Compound	Space group	Functional	Remark	Result
SrInAlTe4	P4/nbm	PBEsol	-	hole mass (harmonic mean over directions) 0.545 m_e; shear modulus (Hill average) 14.77 GPa; Young's modulus (Hill average) 37.05 GPa; elastic constant C11 39.50 GPa; elastic constant C12 17.16 GPa
Hf4N4At3Br	Fmm2, No. 42	r²SCAN+D3(BJ)	-	hole mass (harmonic mean over directions) 0.435 m_e; highest zone-centre vibration of the computed cell 782.5 cm⁻¹; energy of mixing from HfNAt and HfNBr in the Pmmn structure 0.096 meV/atom
Ge2STeSe2	Cm, No. 8	rev-vdW-DF2	doubtful: the gap is so narrow that the bands may be inverted	hole mass (harmonic mean over directions) 1.445 m_e
HgPt3O6	Cmmm, No. 65	PBEsol	doubtful: the gap is so narrow that the bands may be inverted	hole mass (harmonic mean over directions) 1.098 m_e